DFT results

Compound & Symmetry & Method & Remark & Formation energy [eV atom⁻¹] \\
\hline
AlMoB$_{4}$ & P6/mmm, No. 191 & rev-vdW-DF2 & doubtful: it includes the strain energy of another functional's geometry & -0.17 \\
AlCuCoTi & Pmmm, No. 47 & LAK & doubtful: it includes the strain energy of another functional's geometry & -0.19 \\
Mo$_{2}$TiCN$_{2}$ & P3m1, No. 156 & DFT-PBEsol & - & -0.75 \\
full-Heusler SnCo$_{2}$Hf & - & DFT-HSE06 & - & -0.52 \\
Zn$_{2}$SeTe & P3m1, No. 156 & DFT-r2SCAN & - & -0.67 \\
NaCd2AlS4 & I-42m & DFT-PBEsol & - & -0.92 \\
Na2BrCl & Cmmm & DFT-HSE06 & - & -1.78 \\
In$_{3}$Hg$_{2}$Li$_{3}$Te$_{8}$ & P$\bar{4}$, No. 81 & SCAN+rVV10 & doubtful: it includes the strain energy of another functional's geometry & -0.55 \\
GaCdPdBa & R3m, No. 160 & r2SCAN+SOC & - & -0.51 \\
Ga$_{2}$InB$_{2}$As$_{5}$ & R3m, No. 160 & r2SCAN+SOC & - & -0.03 \\
SnInCu$_{3}$Se$_{2}$ & R$\bar{3}$m, No. 166 & DFT-PBEsol & - & -0.10 \\
TiSnHfSe$_{6}$ & Cm, No. 8 & r2SCAN+rVV10 & doubtful: it includes the strain energy of another functional's geometry & -1.06 \\